First-principles data

formula	symmetry	system	method	result
Nb2AlC MAX phase	P63/mmc	Pb substituting for Al, 1 in 8	HSE03+SOC	density of electronic states g(E) within roughly 0.4 eV on either side of the Fermi level 0.324 states/eV per atom
Au4Si	C2221	-	r2SCAN+SOC	density of electronic states g(E) within roughly 0.4 eV on either side of the Fermi level 0.147 states/eV per atom
NaBa$_3$P	P6$_3$/mmc, #194	-	DFT (r2SCAN)	density of electronic states g(E) within roughly 0.4 eV on either side of the Fermi level 0.941 states/eV per atom
CoRuP$_2$	P2$_1$/m, #11	neutral antisite P on the Co sublattice (P$_{\mathrm{Co}}$), 32-atom supercell	HSE03	density of electronic states g(E) within roughly 0.4 eV on either side of the Fermi level 0.231 states/eV per atom
NiAl$_4$	I4/mmm, #139	neutral antisite Ni on the Al sublattice (Ni$_{\mathrm{Al}}$) (13-fold site), 45-atom supercell	r2SCAN+rVV10	density of electronic states g(E) within roughly 0.4 eV on either side of the Fermi level 0.373 states/eV per atom
Nb$_3$Mo$_2$CrC$_6$	C2/m, #12	-	DFT (r2SCAN)	density of electronic states g(E) within roughly 0.4 eV on either side of the Fermi level 0.513 states/eV per atom; spin polarization ratio near the Fermi energy -2.64 %; maximum local spin moment 1.768 Bohr magnetons
Sr3TiAl2O9	P-3m1	-	optB88-vdW	density of electronic states g(E) within roughly 0.4 eV on either side of the Fermi level 0.568 states/eV per atom
Sn$_4$S$_4$Se$_3$Te	Pm, #6	neutral Li interstitial (Li$_{\mathrm{i}}$), 24-atom supercell	HSEsol	density of electronic states g(E) within roughly 0.4 eV on either side of the Fermi level 0.146 states/eV per atom
ScRhAu$_2$	I-4m2, #119	substitutional Pd on the Au site (Pd$_{\mathrm{Au}}$) (site 2 of 2), 1-in-16 replacement	hybrid DFT (HSE06)	density of electronic states g(E) within roughly 0.4 eV on either side of the Fermi level 0.341 states/eV per atom
FeIr$_3$Zn$_2$	Cmmm, #65	-	DFT (r2SCAN)	density of electronic states g(E) within roughly 0.4 eV on either side of the Fermi level 0.508 states/eV per atom; spin polarization ratio near the Fermi energy 23.36 %; maximum local spin moment 3.389 Bohr magnetons
Sn$_3$Ge$_6$Si	Cm, #8	substitutional Pb on the Sn site (Pb$_{\mathrm{Sn}}$) (site 1 of 3), 1-in-9 replacement	DFT (r2SCAN)	density of electronic states g(E) within roughly 0.4 eV on either side of the Fermi level 0.037 states/eV per atom
Ge5Si5C2	P1	neutral Li interstitial, 48-atom cell	hybrid DFT (HSE06)	density of electronic states g(E) within roughly 0.4 eV on either side of the Fermi level 0.083 states/eV per atom